First-principles data

Crystal	Theory	Remark	Result
non-crystalline Sn₂₂.₅Si₇Zn₅.₆O₆₄.₈	r²SCAN+rVV10	a learned potential made the glass	density 5.607 g/cm³; Young's modulus 111 GPa; mean coordination of the cations 5.30; mean bond length 1.992 Å; formation energy -1.95 eV/atom
amorphous Si55Mg25B20 oxynitride with 55% N	r2SCAN	a learned potential made the glass	static dielectric constant 7.48
amorphous Hf56La44 oxynitride with 26% N	r²SCAN+rVV10	a learned potential made the glass	density 7.904 g/cm³; Young's modulus 104 GPa; mean coordination of the cations 6.07; mean bond length 2.292 Å; formation energy -3.16 eV/atom
amorphous B60H20Si20 at 2.270 g/cm³	r²SCAN with HSE06's shift	a learned potential made the glass; this method failed a lab check: refractive index	refractive index at 633 nm 3.442
non-crystalline Si₁₈.₂Al₁₀.₅B₇.₆O₆₃.₆	r²SCAN+rVV10	a learned potential made the glass	density 2.267 g/cm³; Young's modulus 62.2 GPa; mean coordination of the cations 3.86; mean bond length 1.627 Å; formation energy -2.91 eV/atom
non-crystalline Al₂₀Si₁₉.₂O₄₅.₆N₁₅.₂	HSE06	a learned potential made the glass	calculated gap with tail states 4.53 eV
amorphous In80Ga20 oxide	r²SCAN+rVV10	a learned potential made the glass	density 6.621 g/cm³; Young's modulus 106 GPa; mean coordination of the cations 5.45; mean bond length 2.117 Å; formation energy -1.82 eV/atom
amorphous Zn46In30Sn24 oxide	r²SCAN with HSE06's shift	a learned potential made the glass	refractive index at 633 nm 2.113